First-principles data

clean C54-TiSi2(001) slab, C atom (in C6O5W; bonded to W, and to 2 Si and 2 Ti of the surface) of reacted W(CO)6 (split into C6O5W (on Si and Ti) and O (on Si and Ti)), coverage = 0.64/nm2
functional: RPBE ΔSCF on r²SCAN+rVV10 geometries
remark: its lab check passed, but had no case like this; the thin slab distorts; the surface is metastable, as it has a lower form; other products may be lower
EB(C 1s) (EF = 0, calibrated to one experimental line): 282.84 eV

pristine copper (111) substrate, C atom (bonded to 2 F, and to 2 Cu of the surface) of intact adsorbed CF2, coverage = 1.14/nm2
functional: PBEsol ΔSCF on r²SCAN+rVV10 geometries
remark: its lab check passed, but had no case like this
EB(C 1s) (EF = 0, calibrated to one experimental line): 286.60 eV

bare amorphous Al2O3 substrate, C atom (in C2H5S; bonded to 2 H, C and S) of reacted EtSH (split into C2H5S (on Al) and H (on O)), coverage = 0.90/nm2
functional: HSE06 ΔSCF on r²SCAN+rVV10 geometries
remark: its lab check passed, but had no case like this; one small patch, and a learned potential made the glass; other products may be lower
C 1s binding energy (referenced to the vacuum level of the adsorbate-free surface, calibrated to one measured line): 290.36 eV

bare β-Si3N4 (10-10) surface, C atom (bonded to 3 H and Si; C-Si 1.86 Å) of intact adsorbed SiMe3Cl, coverage = 0.76/nm2
functional: PBEsol ΔSCF on r²SCAN+rVV10 geometries
remark: its lab check passed, but had no case like this; at best metastable, as a reacted form is lower
C 1s binding energy (referenced to the vacuum level of the adsorbate-free surface, calibrated to one measured line): 291.02 eV

hydroxylated monoclinic HfO2(-111), with 2.3 terminal OH and 2.3 bridging OH per nm², C atom (in C8H10O2Ru; bonded to O and Ru; one of 2 alike) of the adsorbed product of the step Ru(dmbd)(CO)3 → Ru(dmbd)(CO)2* + CO (dmbd = 2,3-dimethylbutadiene), coverage 0.76 per nm²
functional: r²SCAN ΔSCF on r²SCAN+rVV10 geometries
remark: its lab check passed, but had no case like this; the product may have lower forms
C 1s binding energy (referenced to the vacuum level of the adsorbate-free surface, calibrated to one measured line): 291.88 eV

pristine iridium (111) substrate, C atom (in CO; bonded to O, and to Ir of the surface) of the adsorbed product of the step W(CO)6 → W(CO)5* + CO*, coverage = 0.98/nm2
functional: RPBE ΔSCF on r²SCAN+rVV10 geometries
remark: its lab check passed, but had no case like this; the product may have lower forms
EB(C 1s) (EF = 0, calibrated to one experimental line): 285.93 eV

amorphous SiO2 with 2.1 OSiMe3 and 2.1 OH per nm², surface C atom (bonded to 3 H, and to C of the adsorbate; 1.2 Å above the adsorbate-free surface's top heavy atom) beside reacted acetone (turned into C4H9O (with CH3 from the slab, on Si)), coverage 0.69 per nm²
functional: r²SCAN ΔSCF on r²SCAN+rVV10 geometries
remark: its lab check passed, but had no case like this; one small patch, and a learned potential made the glass; the surface is metastable, as it has a lower form; other products may be lower
C 1s binding energy (referenced to the vacuum level of the adsorbate-free surface, calibrated to one measured line): 289.50 eV

Si(100)-(2×1):F with F–Si–Si–F dimers, C atom (in C6H18N3Sn; bonded to 3 H and N; one of 6 alike) of reacted Sn(NMe2)4 (split into C6H18FN3Sn (with F from the slab, with no bond to the surface) and C2H6N (on Si)), coverage = 0.85/nm2
functional: r²SCAN ΔSCF on r²SCAN+rVV10 geometries
remark: its lab check passed, but had no case like this; other products may be lower
C 1s binding energy (referenced to the vacuum level of the adsorbate-free surface, calibrated to one measured line): 291.45 eV

clean (10-10)-oriented GaN surface, C atom (bonded to O and 2 C, and to N of the surface) of intact adsorbed acetylacetone (enol), coverage = 1.01/nm2
functional: HSE06 ΔSCF on r²SCAN+rVV10 geometries
remark: its lab check passed, but had no case like this; at best metastable, as a reacted form is lower
C 1s binding energy (referenced to the vacuum level of the adsorbate-free surface, calibrated to one measured line): 292.31 eV

clean Ge(100)-p(2×2) surface with asymmetric dimers, C atom (bonded to 2 H, C and Ga; C-C 1.53 Å, C-Ga 1.98 Å; one of 2 alike) of intact adsorbed GaEt3, coverage = 0.78/nm2
functional: PBEsol ΔSCF on r²SCAN+rVV10 geometries
remark: its lab check passed, but had no case like this; at best metastable, as a reacted form is lower
C 1s binding energy (referenced to the vacuum level of the adsorbate-free surface, calibrated to one measured line): 288.20 eV

pristine platinum (111) substrate, C atom (in C2H5; bonded to 2 H and C, and to Pt of the surface) of the adsorbed product of the step ZnEt2 → ZnEt* + Et*, coverage = 0.94/nm2
functional: r²SCAN ΔSCF on r²SCAN+rVV10 geometries
remark: its lab check passed, but had no case like this; the program warned about the relaxation's electronic state; the product may have lower forms
EB(C 1s) (EF = 0, calibrated to one experimental line): 283.13 eV

clean (10-10)-oriented AlN surface, C atom (in C4H10Ga; bonded to 3 H and C; one of 2 alike) of reacted GaEt3 (split into C4H10Ga (on Al and N) and C2H5 (on Al)), coverage = 1.08/nm2
functional: HSE06 ΔSCF on r²SCAN+rVV10 geometries
remark: its lab check passed, but had no case like this; other products may be lower
C 1s binding energy (referenced to the vacuum level of the adsorbate-free surface, calibrated to one measured line): 290.38 eV

bare Ta(110), C atom (in C2H5; bonded to 3 H and C, and to Ta of the surface) of reacted ZnEt2 (split into C2H5Zn (on Ta) and C2H5 (on Ta)), coverage 0.81 per nm²
functional: PBEsol ΔSCF on r²SCAN+rVV10 geometries
remark: its lab check passed, but had no case like this; other products may be lower
EB(C 1s) (EF = 0, calibrated to one experimental line): 284.97 eV

Ru(0001) with a quarter monolayer of atomic oxygen adsorbed at hcp hollows in a (2×2) arrangement, C atom (bonded to H and 2 C; one of 9 alike) of intact adsorbed Mo(C6H6)2, coverage = 0.99/nm2
functional: PBEsol ΔSCF on r²SCAN+rVV10 geometries
remark: its lab check passed, but had no case like this; partly dissociated, with a bond stretched by over 18%; at best metastable, as a reacted form is lower; a bond of the surface opens
EB(C 1s) (EF = 0, calibrated to one experimental line): 284.19 eV

ZrO2(-111) (monoclinic, clean surface), C atom (bonded to 3 H and N; C-N 1.43 Å) of intact adsorbed Ta(NMe2)5, coverage = 0.75/nm2
functional: r²SCAN ΔSCF on r²SCAN+rVV10 geometries
remark: its lab check passed, but had no case like this; partly dissociated, with a bond stretched by over 18%
C 1s binding energy (referenced to the vacuum level of the adsorbate-free surface, calibrated to one measured line): 290.76 eV

pristine molybdenum (110) substrate, C atom (bonded to H and 2 C, and to 3 Mo of the surface; one of 2 alike) of intact adsorbed NiCp2, coverage = 0.89/nm2
functional: PBEsol ΔSCF on r²SCAN+rVV10 geometries
remark: its lab check passed, but had no case like this; partly dissociated, with a bond stretched by over 18%; at best metastable, as a reacted form is lower
EB(C 1s) (EF = 0, calibrated to one experimental line): 284.61 eV

clean (100)-oriented MgO surface, C atom (in C5HF6O2; bonded to O and 2 C; one of 2 alike) of reacted hexafluoroacetylacetone (enol) (split into C5HF6O2 (on Mg) and H (on O)), coverage = 0.71/nm2
functional: PBEsol ΔSCF on r²SCAN+rVV10 geometries
remark: its lab check passed, but had no case like this; other products may be lower; less sure, as electrons probably drifted into a level that the hole pulls down
C 1s binding energy (referenced to the vacuum level of the adsorbate-free surface, calibrated to one measured line): 292.07 eV

bare W(110), C atom (bonded to H and 2 C, and to W of the surface) of intact adsorbed ZrCp(NMe2)3, coverage 0.88 per nm²
functional: PBEsol ΔSCF on r²SCAN+rVV10 geometries
remark: its lab check passed, but had no case like this; partly dissociated, with a bond stretched by over 18%
EB(C 1s) (EF = 0, calibrated to one experimental line): 284.07 eV

hydroxylated (111) surface of bixbyite-type Y2O3 with a bridging OH coverage of 3.1 nm⁻², C atom (in C2H5Zn; bonded to 2 H, C and Zn) of the adsorbed product of the step O-H* + ZnEt2 → O-ZnEt* + C2H6, coverage = 0.52/nm2
functional: PBEsol ΔSCF on r²SCAN+rVV10 geometries
remark: its lab check passed, but had no case like this; the product may have lower forms
C 1s binding energy (referenced to the vacuum level of the adsorbate-free surface, calibrated to one measured line): 288.20 eV

OH-covered β-Ga2O3(010) (terminal hydroxyl density 5.8 nm⁻², bridging hydroxyl density 5.8 nm⁻²), C atom (in C2H6GaO3; bonded to 3 H and Ga) of the adsorbed product of the step O-GaMe2* + O3 → O-GaMe(OOOMe)* (earlier: GaMe3 binds at O-H and loses Me as CH4), coverage = 0.73/nm2
functional: r²SCAN ΔSCF on r²SCAN+rVV10 geometries
remark: its lab check passed, but had no case like this; the product may have lower forms
C 1s binding energy (referenced to the vacuum level of the adsorbate-free surface, calibrated to one measured line): 289.49 eV

Si0.5Ge0.5(100)-2×1 with 1 ML of H (one on every dimer atom), C atom (in C2H5Zn; bonded to 2 H, C and Zn) of the adsorbed product of the step Si-H* + ZnEt2 → Si-ZnEt* + C2H6, coverage = 0.82/nm2
functional: r²SCAN ΔSCF on r²SCAN+rVV10 geometries
remark: its lab check passed, but had no case like this; one random arrangement of the alloy; the product may have lower forms
C 1s binding energy (referenced to the vacuum level of the adsorbate-free surface, calibrated to one measured line): 288.36 eV

NiSi(010) (clean surface, Pnma indexing, b = shortest axis), C atom (bonded to 3 H and Si; one of 2 alike) of intact adsorbed SiMe2Cl2, coverage = 0.89/nm2
functional: PBEsol ΔSCF on r²SCAN+rVV10 geometries
remark: its lab check passed, but had no case like this; the thin slab distorts; the surface is metastable, as it has a lower form; at best metastable, as a reacted form is lower; the hole is probably overscreened in this small cell
EB(C 1s) (EF = 0, calibrated to one experimental line): 284.95 eV